Formula; System; Functional; Remark; Result
m-phase HfO₂(001) contacted on both sides by TaN(001); "Ta atom (bonded to 5 N at 2.17 to 2.50 Å and 1 O at 2.27 Å; in the electrode's outer plane) in a stack"; LAK ΔSCF on r²SCAN geometries; "atoms' shifts narrowly missed their lab check; one small model of the interface; the stack has a lower, rebuilt form"; "Ta 4f core-level shift relative to the free TaF₅ molecule (solid BE from E_F, molecular BE from E_vac) -11.77 eV; Ta 4f CLS vs. mean BE inside the electrode 0.09 eV"
TaN(001)/a-Al₂O₃/TaN(001) stack with 4.8 extra O atoms per nm²; "Ta atom (bonded to 1 O at 2.11 Å, 5 N at 2.21 to 2.33 Å and 1 Ta at 2.73 Å; in the electrode's outer plane) in a stack"; PBEsol ΔSCF on r²SCAN geometries; "atoms' shifts narrowly missed their lab check; one small model of the interface; the stack has a lower, rebuilt form"; "Ta 4f core-level shift relative to the free TaF₅ molecule (solid BE from E_F, molecular BE from E_vac) -11.44 eV; Ta 4f CLS vs. mean BE inside the electrode -0.16 eV; ΔE_B(Ta 4f, initial state) relative to the electrode interior mean -0.18 eV; Ta 4f ΔBE (screening contribution, vs. electrode-interior average) 0.02 eV"
TaN(001)/a-SiO₂/TaN(001) stack with 4.0 extra O atoms per nm²; "Ta atom (bonded to 1 O at 1.97 Å and 5 N at 2.13 to 2.40 Å; in the electrode's outer plane) in a stack"; LAK ΔSCF on r²SCAN geometries; "atoms' shifts narrowly missed their lab check; one small model of the interface"; "Ta 4f core-level shift relative to the free TaF₅ molecule (solid BE from E_F, molecular BE from E_vac) -11.01 eV; Ta 4f CLS vs. mean BE inside the electrode 0.72 eV"